Simulation summary

1. amorphous In-Ga-Zn oxide (In:Ga:Zn = 1:1:2), Zn atom (bonded to 4 O; 2.86 Å from the defect) at interstitial H (charge -1; as a hydroxyl; nearest metals Zn at 2.4 Å, In at 2.6 Å, In at 2.7 Å, Ga at 2.9 Å and Zn at 2.9 Å): r²SCAN (remark: such values missed their lab check; a learned potential made the glass; it may ionize in a larger cell; metals trap two of the electrons, and in HSE06 such forms are almost never as stable as charge +1; includes a lasting rearrangement of the glass) C_Q (e²qQ/h) of ⁶⁷Zn 23.1 MHz, electric field gradient asymmetry parameter 0.45
2. amorphous indium-zinc oxide (1:3 In:Zn), Zn atom (bonded to 4 O; 3.46 Å from the defect) at interstitial H (charge -1; as H on metal; nearest metals Zn at 1.6 Å, Zn at 1.7 Å, Zn at 2.7 Å, In at 2.9 Å and Zn at 3.2 Å): HSE06 on r²SCAN geometries (remark: such values missed their lab check; a learned potential made the glass; usually not the lowest form at this charge; includes a lasting rearrangement of the glass) C_Q (e²qQ/h) of ⁶⁷Zn 16.7 MHz
3. a-In–Ga–Zn–O with cation ratio In:Ga:Zn = 1:3:6, Zn atom (with a share of the trapped electrons; neighbours O at 1.99, 2.04 and 2.09 Å; nearest metal Ga at 2.36 Å; 4.92 Å from the defect) at interstitial H (charge -1; as a hydroxyl; nearest metals Zn at 2.4 Å, Ga at 2.4 Å, Ga at 2.6 Å, Ga at 2.8 Å and Zn at 3.1 Å): LAK on r²SCAN geometries (remark: such values missed their lab check; a learned potential made the glass; metals trap two of the electrons, and in HSE06 such forms are almost never as stable as charge +1) C_Q (e²qQ/h) of ⁶⁷Zn 31.3 MHz, electric field gradient asymmetry parameter 0.52
4. a-In–Ga–Zn–O with cation ratio In:Ga:Zn = 1:2:1, Zn atom (bonded to 4 O; 3.11 Å from the defect) at interstitial H (charge -1; as a hydroxyl; nearest metals Ga at 2.5 Å, In at 2.7 Å, In at 3.0 Å, Ga at 3.1 Å and Zn at 3.1 Å): HSE06 on r²SCAN geometries (remark: such values missed their lab check; a learned potential made the glass; it may ionize in a larger cell; metals trap two of the electrons, and in HSE06 such forms are almost never as stable as charge +1) C_Q (e²qQ/h) of ⁶⁷Zn -23.2 MHz
5. a-In–Ga–Zn–O with cation ratio In:Ga:Zn = 5:1:3, Zn atom (bonded to 5 O; 3.07 Å from the defect) at interstitial H (charge +1; as a hydroxyl; nearest metals Zn at 2.4 Å, Zn at 2.5 Å, Zn at 2.5 Å, In at 2.6 Å and In at 2.7 Å): LAK on r²SCAN geometries (remark: such values missed their lab check; a learned potential made the glass; the structure isn't a minimum in HSE06; includes a lasting rearrangement of the glass) C_Q (e²qQ/h) of ⁶⁷Zn 14.0 MHz
6. amorphous In-Ga-Zn oxide (In:Ga:Zn = 2:1:1), Zn atom (bonded to 3 O; to 4 O without the defect; 2.45 Å from the defect) at an O vacancy with one H 2.6 Å away (charge -1; as H on metal; the missing O was bonded to 2 In and 2 Zn; the metals nearest to the vacant site are Zn at 1.6 Å, In at 1.9 Å, In at 2.1 Å, Zn at 2.5 Å and Zn at 3.5 Å): r²SCAN (remark: such values missed their lab check; a learned potential made the glass; metals trap two of the electrons, and in HSE06 such forms are almost never as stable as charge +1) C_Q (e²qQ/h) of ⁶⁷Zn 54.7 MHz, electric field gradient asymmetry parameter 0.20
7. amorphous gallium-zinc oxide (2:1 Ga:Zn), Zn atom (bonded to 4 O; 2.33 Å from the defect) at interstitial H (charge -1; as a hydroxyl; nearest metals Zn at 2.3 Å, Ga at 2.4 Å, Ga at 2.5 Å, Zn at 2.6 Å and Ga at 3.3 Å): r²SCAN (remark: such values missed their lab check; a learned potential made the glass; it may ionize in a larger cell; metals trap two of the electrons) C_Q (e²qQ/h) of ⁶⁷Zn 32.8 MHz, electric field gradient asymmetry parameter 0.85
8. amorphous indium-zinc oxide (5:1 In:Zn), Zn atom (bonded to 4 O; 2.57 Å from the defect) at interstitial H (charge -1; as a hydroxyl; nearest metals Zn at 2.6 Å, In at 2.6 Å, In at 2.7 Å, In at 2.8 Å and In at 2.8 Å): LAK on r²SCAN geometries (remark: such values missed their lab check; a learned potential made the glass; it may ionize in a larger cell; metals trap two of the electrons, and in HSE06 such forms are almost never as stable as charge +1; includes a lasting rearrangement of the glass; the sign means little, as η is near 1) C_Q (e²qQ/h) of ⁶⁷Zn -24.7 MHz
9. amorphous gallium-zinc oxide (1:1 Ga:Zn), Zn atom (bonded to 4 O; 3.25 Å from the defect) at interstitial H (charge -1; as H on metal; nearest metals Ga at 1.6 Å, Zn at 2.2 Å, Ga at 2.5 Å, Zn at 2.9 Å and Zn at 3.0 Å): LAK on r²SCAN geometries (remark: such values missed their lab check; a learned potential made the glass; usually not the lowest form at this charge) C_Q (e²qQ/h) of ⁶⁷Zn -31.6 MHz
10. a-In–Ga–Zn–O with cation ratio In:Ga:Zn = 5:1:6, Zn atom (bonded to 4 O; 3.68 Å from the defect) at an O vacancy (charge +2; the missing O was bonded to 1 In, 1 Ga and 2 Zn; nearest metals Zn at 1.9 Å, Zn at 2.2 Å, Ga at 2.4 Å, In at 2.6 Å and Zn at 3.1 Å): HSE06 on r²SCAN geometries (remark: such values missed their lab check; a learned potential made the glass) C_Q (e²qQ/h) of ⁶⁷Zn 29.1 MHz
11. amorphous gallium-zinc oxide (1:2 Ga:Zn), Zn atom (bonded to 4 O; 3.37 Å from the defect) at an O vacancy (charge 0; the missing O was bonded to 1 Ga and 2 Zn; nearest metals Zn at 1.3 Å, Ga at 1.6 Å, Zn at 2.2 Å, Zn at 3.4 Å and Ga at 3.4 Å): HSE06 on r²SCAN geometries (remark: such values missed their lab check; a learned potential made the glass) C_Q (e²qQ/h) of ⁶⁷Zn -14.3 MHz
12. amorphous gallium-zinc oxide (1:5 Ga:Zn), Zn atom (neighbours O at 1.86, 2.07 and 2.14 Å; H at 1.61 Å; nearest metal Ga at 2.77 Å; 1.61 Å from the defect) at interstitial H (charge -1; as H on metal; nearest metals Zn at 1.6 Å, Zn at 1.8 Å, Zn at 3.1 Å, Zn at 3.2 Å and Ga at 3.3 Å): r²SCAN (remark: such values missed their lab check; a learned potential made the glass; usually not the lowest form at this charge; the sign means little, as η is near 1) C_Q (e²qQ/h) of ⁶⁷Zn -28.3 MHz, electric field gradient asymmetry parameter 0.92
13. amorphous In-Zn oxide (In:Zn = 2:1), Zn atom (bonded to 4 O; 2.73 Å from the defect) at interstitial H (charge -1; as a hydroxyl; nearest metals In at 2.4 Å, In at 2.6 Å, Zn at 2.7 Å, Zn at 2.7 Å and In at 2.8 Å): HSE06 on r²SCAN geometries (remark: such values missed their lab check; a learned potential made the glass; it may ionize in a larger cell; metals trap two of the electrons, and in HSE06 such forms are almost never as stable as charge +1) C_Q (e²qQ/h) of ⁶⁷Zn 20.9 MHz
14. amorphous In-Zn oxide (In:Zn = 1:5), Zn atom (bonded to 4 O at 1.92 to 2.04 Å), defect-free, quenched sample 5: HSE06 on r²SCAN geometries (remark: such values missed their lab check; a learned potential made the glass) C_Q (e²qQ/h) of ⁶⁷Zn 23.4 MHz
15. a-In–Ga–Zn–O with cation ratio In:Ga:Zn = 3:2:1, Zn atom (bonded to 5 O at 1.89 to 2.48 Å), defect-free, quenched sample 8: r²SCAN (remark: such values missed their lab check; a learned potential made the glass) C_Q (e²qQ/h) of ⁶⁷Zn -33.1 MHz, electric field gradient asymmetry parameter 0.51
16. amorphous indium-zinc oxide (1:2 In:Zn), Zn atom (bonded to 5 O; 3.69 Å from the defect) at an O vacancy with one H 2.6 Å away (charge -1; as H on metal; the missing O was bonded to 2 In and 1 Zn; the metals nearest to the vacant site are Zn at 1.7 Å, In at 1.7 Å, In at 1.9 Å, In at 3.2 Å and Zn at 3.7 Å): LAK on r²SCAN geometries (remark: such values missed their lab check; a learned potential made the glass; metals trap two of the electrons, and in HSE06 such forms are almost never as stable as charge +1; the sign means little, as η is near 1) C_Q (e²qQ/h) of ⁶⁷Zn 25.0 MHz
17. a-In–Ga–Zn–O with cation ratio In:Ga:Zn = 2:1:3, Zn atom (neighbours O at 1.96, 1.99 and 1.99 Å; H at 1.65 Å; nearest metal Zn at 2.81 Å; 1.65 Å from the defect) at an O vacancy holding two H (charge +2; as one H on metal and a hydroxyl; the missing O was bonded to 1 Ga and 3 Zn; nearest metals Zn at 1.9 Å, Zn at 2.0 Å, Zn at 2.3 Å, Ga at 3.1 Å and Zn at 3.4 Å): LAK on r²SCAN geometries (remark: such values missed their lab check; a learned potential made the glass; the sign means little, as η is near 1) C_Q (e²qQ/h) of ⁶⁷Zn -9.6 MHz, electric field gradient asymmetry parameter 0.99
18. a-In–Ga–Zn–O with cation ratio In:Ga:Zn = 1:4:1, Zn atom (bonded to 4 O; 2.76 Å from the defect) at an O vacancy (charge 0; the missing O was bonded to 3 Ga; nearest metals Ga at 2.2 Å, Ga at 2.3 Å, Ga at 2.3 Å, Zn at 2.8 Å and Ga at 3.1 Å): LAK on r²SCAN geometries (remark: such values missed their lab check; a learned potential made the glass; includes a lasting rearrangement of the glass) C_Q (e²qQ/h) of ⁶⁷Zn 21.4 MHz
19. a-In–Ga–Zn–O with cation ratio In:Ga:Zn = 2:3:1, Zn atom (bonded to 4 O at 1.90 to 2.19 Å), defect-free, quenched sample 6: HSE06 on r²SCAN geometries (remark: such values missed their lab check; a learned potential made the glass) C_Q (e²qQ/h) of ⁶⁷Zn 30.1 MHz
20. amorphous indium-zinc oxide (1:1 In:Zn), Zn atom (bonded to 4 O at 2.00 to 2.08 Å), defect-free, quenched sample 6: HSE06 on r²SCAN geometries (remark: such values missed their lab check; a learned potential made the glass) C_Q (e²qQ/h) of ⁶⁷Zn 25.1 MHz
21. amorphous In-Ga-Zn oxide (In:Ga:Zn = 2:1:2), Zn atom (bonded to 5 O; 3.06 Å from the defect) at interstitial H (charge -1; as H on metal; nearest metals Ga at 1.6 Å, Ga at 1.9 Å, Zn at 3.1 Å, In at 3.1 Å and Ga at 3.4 Å): HSE06 on r²SCAN geometries (remark: such values missed their lab check; a learned potential made the glass; usually not the lowest form at this charge; includes a lasting rearrangement of the glass) C_Q (e²qQ/h) of ⁶⁷Zn -28.7 MHz
22. a-In–Ga–Zn–O with cation ratio In:Ga:Zn = 1:1:4, Zn atom (bonded to 4 O; to 5 O without the defect; 2.23 Å from the defect) at an O vacancy (charge +2; the missing O was bonded to 2 In and 2 Zn; nearest metals Zn at 2.2 Å, Zn at 2.2 Å, Ga at 2.7 Å, In at 2.8 Å and In at 2.9 Å): LAK on r²SCAN geometries (remark: such values missed their lab check; a learned potential made the glass) C_Q (e²qQ/h) of ⁶⁷Zn -20.9 MHz
23. a-In–Ga–Zn–O with cation ratio In:Ga:Zn = 1:3:2, Zn atom (bonded to 4 O; 3.84 Å from the defect) at an O vacancy holding two H (charge +2; as one H on metal and a hydroxyl; the missing O was bonded to 2 Ga and 2 Zn; nearest metals Zn at 1.5 Å, Ga at 1.9 Å, Zn at 2.2 Å, Ga at 2.3 Å and Ga at 3.3 Å): LAK on r²SCAN geometries (remark: such values missed their lab check; a learned potential made the glass; the sign means little, as η is near 1) C_Q (e²qQ/h) of ⁶⁷Zn 30.4 MHz
24. a-In–Ga–Zn–O with cation ratio In:Ga:Zn = 4:1:1, Zn atom (bonded to 4 O; 3.41 Å from the defect) at an O vacancy holding two H (charge 0; as two H on metals; the missing O was bonded to 4 In; nearest metals In at 2.1 Å, In at 2.2 Å, In at 2.3 Å, In at 2.4 Å and Ga at 3.2 Å): r²SCAN (remark: such values missed their lab check; a learned potential made the glass; the sign means little, as η is near 1) C_Q (e²qQ/h) of ⁶⁷Zn 12.8 MHz, electric field gradient asymmetry parameter 0.92